Calculated properties

r²SCAN gives AlAs (space group F-43m) (in tension along [110], other stresses relaxed) a lateral strain normal to both the tensile axis and [001] at 1% elongation of 0.0 %, a lateral strain normal to both the tensile axis and [001] at 2.5% elongation of 0.0 %, a lateral strain normal to both the tensile axis and [001] at 5% elongation of 0.0 %, a lateral strain normal to both the tensile axis and [001] at 7.5% elongation of 0.0 %, a lateral strain normal to both the tensile axis and [001] at 10% elongation of 0.1 % and a lateral strain normal to both the tensile axis and [001] at 12.5% elongation of 0.1 %.
r²SCAN predicts that a periodically ordered alloy containing 1 As_Si per 16 Si lattice sites in Si (space group Fd-3m, No. 227) (charge-neutral Si15As cell with F-43m symmetry, under [111] uniaxial tensile stress, remaining stresses zero) has a [1-10] lateral strain at a longitudinal tensile strain of 1% of -0.2 %, a [1-10] lateral strain at a longitudinal tensile strain of 2.5% of -0.6 %, a [1-10] lateral strain at a longitudinal tensile strain of 5% of -1.0 %, a [1-10] lateral strain at a longitudinal tensile strain of 7.5% of -1.3 %, a [1-10] lateral strain at a longitudinal tensile strain of 10% of -1.6 % and a [1-10] lateral strain at a longitudinal tensile strain of 12.5% of -1.8 %.
r²SCAN gives an ordered alloy with Be on 1 of 8 Ga sites in GaN (space group P63mc) (wurtzite structure, neutral Ga7BeN8 cell of symmetry P3m1, in tension along [0001], other stresses relaxed) a lateral strain normal to both the tensile axis and [2-1-10] at 1% elongation of -0.2 %, a lateral strain normal to both the tensile axis and [2-1-10] at 2.5% elongation of -0.5 %, a lateral strain normal to both the tensile axis and [2-1-10] at 5% elongation of -0.9 %, a lateral strain normal to both the tensile axis and [2-1-10] at 7.5% elongation of -1.3 %, a lateral strain normal to both the tensile axis and [2-1-10] at 8.8% elongation of -1.4 % and a lateral strain normal to both the tensile axis and [2-1-10] at 9.4% elongation of -1.5 %.
r²SCAN predicts that AlN (space group P63mc) (wurtzite structure, under a constant hydrostatic tension of 2 GPa, in tension along [2-1-10], other stresses relaxed, stress and strain counted from the hydrostatic state) has a [0001] lateral strain at a longitudinal tensile strain of 15% of -4.0 %, a [0001] lateral strain at a longitudinal tensile strain of 17.5% of -5.6 %, a [0001] lateral strain at a longitudinal tensile strain of 18.2% of -6.3 % and a [0001] lateral strain at a longitudinal tensile strain of 18.8% of -7.5 %.
r²SCAN gives SiC (space group P6_3mc, No. 186) (4H structure, tensile strain applied along [2-1-10], other strain components free to relax) a lateral strain normal to both the tensile axis and [0001] at 1% elongation of -0.2 %, a lateral strain normal to both the tensile axis and [0001] at 2.5% elongation of -0.5 %, a lateral strain normal to both the tensile axis and [0001] at 5% elongation of -1.0 %, a lateral strain normal to both the tensile axis and [0001] at 7.5% elongation of -1.5 %, a lateral strain normal to both the tensile axis and [0001] at 10% elongation of -2.1 % and a lateral strain normal to both the tensile axis and [0001] at 12.5% elongation of -2.6 %.
r²SCAN gives NiAl (space group Pm-3m, No. 221) ([100] compression with full transverse and shear relaxation) a lateral strain in the [010] direction at 0.8% axial compression of 0.3 %, a lateral strain in the [010] direction at 2% axial compression of 0.8 %, a lateral strain in the [010] direction at 4% axial compression of 1.6 %, a lateral strain in the [010] direction at 6% axial compression of 2.4 %, a lateral strain in the [010] direction at 8% axial compression of 3.2 % and a lateral strain in the [010] direction at 10% axial compression of 4.0 %.
r²SCAN predicts that Au (space group Fm-3m, No. 225) (tensile loading in the [111] direction, uniaxial stress state) (remark: past the first instability in r2SCAN) has a [1-10] lateral strain at a longitudinal tensile strain of 7.5% of -2.4 %, a [1-10] lateral strain at a longitudinal tensile strain of 10% of -3.0 %, a [1-10] lateral strain at a longitudinal tensile strain of 12.5% of -3.5 %, a [1-10] lateral strain at a longitudinal tensile strain of 15% of -4.0 %, a [1-10] lateral strain at a longitudinal tensile strain of 16.7% of -4.2 % and a [1-10] lateral strain at a longitudinal tensile strain of 17.5% of -4.3 %.
r²SCAN predicts that MoSi2 (space group I4/mmm, No. 139) (C11b, uniaxial tension along [100] superimposed on a constant 8 GPa hydrostatic pressure, remaining stresses relaxed, stress and strain zeroed at the hydrostatic state) (remark: past the first instability in r2SCAN) has a lateral strain normal to both the tensile axis and [010] at 15% elongation of -1.7 %, a lateral strain normal to both the tensile axis and [010] at 16% elongation of -1.8 %, a lateral strain normal to both the tensile axis and [010] at 17.5% elongation of -1.9 % and a lateral strain normal to both the tensile axis and [010] at 20% elongation of -1.7 %.
r²SCAN predicts that RuAl (space group Pm-3m, No. 221) (tensile loading in the [110] direction, uniaxial stress state) (remark: run without spin, though a magnetic state lies lower at the highest stress) has a [001] lateral strain at a longitudinal tensile strain of 1% of -0.4 %, a [001] lateral strain at a longitudinal tensile strain of 2.5% of -0.9 %, a [001] lateral strain at a longitudinal tensile strain of 5% of -1.7 %, a [001] lateral strain at a longitudinal tensile strain of 7.5% of -2.3 %, a [001] lateral strain at a longitudinal tensile strain of 10% of -2.7 % and a [001] lateral strain at a longitudinal tensile strain of 12.5% of -3.0 %.
r²SCAN predicts that Ru (space group P6_3/mmc, No. 194) ([2-1-10] compression with full transverse and shear relaxation) (remark: past the first instability in r2SCAN) has a lateral strain in the [0001] direction at 18% axial compression of 8.0 %.
r²SCAN predicts that Ir (space group Fm-3m, No. 225) (tensile loading in the [221] direction, uniaxial stress state) has a [1-10] lateral strain at a longitudinal tensile strain of 1% of -0.1 %, a [1-10] lateral strain at a longitudinal tensile strain of 2.5% of -0.3 % and a [1-10] lateral strain at a longitudinal tensile strain of 5% of -0.7 %.
r²SCAN predicts that Ta (space group Im-3m, No. 229) (tensile loading in the [111] direction, uniaxial stress state) (remark: the structure may change to another form before the highest stress; past the first instability in r2SCAN) has a lateral strain normal to both the tensile axis and [1-10] at 37.5% elongation of -8.7 %, a lateral strain normal to both the tensile axis and [1-10] at 40% elongation of -9.2 % and a lateral strain normal to both the tensile axis and [1-10] at 42.5% elongation of -9.8 %.
r²SCAN predicts that SiO2 (space group P3_121, No. 152) (α-quartz type, under purely uniaxial tensile stress along [10-10]) has a lateral strain normal to both the tensile axis and [-12-10] at 42.5% elongation of -22.3 % and a lateral strain normal to both the tensile axis and [-12-10] at 43.8% elongation of -22.7 %.
r²SCAN gives Ge (space group Fd-3m) (in tension along [221], other stresses relaxed) a [1-10] lateral strain at a longitudinal tensile strain of 15% of -0.3 %, a [1-10] lateral strain at a longitudinal tensile strain of 17.5% of -0.3 %, a [1-10] lateral strain at a longitudinal tensile strain of 20% of -0.2 %, a [1-10] lateral strain at a longitudinal tensile strain of 22.5% of -0.2 %, a [1-10] lateral strain at a longitudinal tensile strain of 25% of -0.1 % and a [1-10] lateral strain at a longitudinal tensile strain of 27.5% of 0.0 %.
r²SCAN gives Mo (space group Im-3m, No. 229) (tensile loading in the [100] direction, uniaxial stress state) a [010] lateral strain at a longitudinal tensile strain of 1% of -0.2 %, a [010] lateral strain at a longitudinal tensile strain of 2.5% of -0.6 %, a [010] lateral strain at a longitudinal tensile strain of 5% of -1.2 %, a [010] lateral strain at a longitudinal tensile strain of 7.5% of -1.8 %, a [010] lateral strain at a longitudinal tensile strain of 10% of -2.4 % and a [010] lateral strain at a longitudinal tensile strain of 12.5% of -3.2 %.
r²SCAN gives Al (space group Fm-3m) (under a constant hydrostatic pressure of 8 GPa, in tension along [100], other stresses relaxed, stress and strain counted from the hydrostatic state) a [010] lateral strain at a longitudinal tensile strain of 15% of -3.2 %.